First-principles data

Q: What does r2SCAN, of the electrons alone, at long wavelengths give for La2ZnTiO6 (lanthanum zinc titanate) (space group P21/c)?
A: The refractive index anisotropy (Δn) is 0.031 and the refractive index n is 2.265.

Task: estimate the HSE06, of the electrons alone, at long wavelengths result for Al2Te4O11 (space group P21/c).
Answer: refractive index anisotropy (Δn) 0.043 and refractive index n 1.908

Q: What does r2SCAN+U, of the electrons alone, at long wavelengths give for CaWO4 (calcium wolframate) (space group I41/a)?
A: The refractive index anisotropy (Δn) is 0.012 and the refractive index n is 1.898.
Measurements on it find a size of the birefringence of 0.016 (scheelite, single crystal, at 589 nm) and a refractive index of 1.92 (scheelite, at 589 nm, mean index).

Q: What does HSE06, on the structure from r2SCAN+U, of the electrons alone, at long wavelengths give for NiTeO3 (nickel(II) tellurite) (space group Pnma)?
A: The refractive index anisotropy (Δn) is 0.156 and the refractive index n is 2.244.

Task: estimate the HSE06, on the structure from r2SCAN+U, of the electrons alone, at long wavelengths result for NiGe(BO3)2 (space group R-3).
Answer: refractive index anisotropy (Δn) 0.101 and refractive index n 1.860

Task: estimate the HSE06, of the electrons alone, at long wavelengths result for beta-bismuth tetratitanate.
Answer: refractive index anisotropy (Δn) 0.166 and refractive index n 2.356

Task: estimate the r2SCAN, of the electrons alone, at long wavelengths result for wolframite indium orthotantalate.
Answer: refractive index anisotropy (Δn) 0.079 and refractive index n 2.121

Task: estimate the r2SCAN, of the electrons alone, at long wavelengths result for alpha-quartz-type gallium(III) arsenate.
Answer: refractive index anisotropy (Δn) 0.028 and refractive index n 1.707

Q: What does r2SCAN, of the electrons alone, at long wavelengths give for Ga2Si2O7 (space group C2/c)?
A: The refractive index anisotropy (Δn) is 0.052 and the refractive index n is 1.728.

Q: What does r2SCAN, of the electrons alone, at long wavelengths give for Ba6Sc2Al4O15 (space group Cc)?
A: The refractive index anisotropy (Δn) is 0.010 and the refractive index n is 1.930.

Q: What does r2SCAN, of the electrons alone, at long wavelengths give for scheelite-type barium molybdate(VI) (space group I41/a)?
A: The refractive index anisotropy (Δn) is 0.007 and the refractive index n is 1.837.

Q: What does HSE06, of the electrons alone, at long wavelengths give for TaBO4 (space group I41/amd)?
A: The refractive index anisotropy (Δn) is 0.021 and the refractive index n is 2.113.

Task: estimate the r2SCAN, of the electrons alone, at long wavelengths result for BiAuO2 (space group Cmcm).
Answer: refractive index anisotropy (Δn) 0.607 and refractive index n 2.593

Task: estimate the r2SCAN, of the electrons alone, at long wavelengths result for SrLa3MgAlO8 (space group Amm2).
Answer: refractive index anisotropy (Δn) 0.066 and refractive index n 2.062

Q: What does r2SCAN, of the electrons alone, at long wavelengths give for Ba4AgAuO6 (space group Cmcm)?
A: The refractive index anisotropy (Δn) is 0.065 and the refractive index n is 2.228.

Task: estimate the r2SCAN, of the electrons alone, at long wavelengths result for AgAuSc2O4 (space group P-3m1).
Answer: refractive index anisotropy (Δn) 0.190 and refractive index n 2.451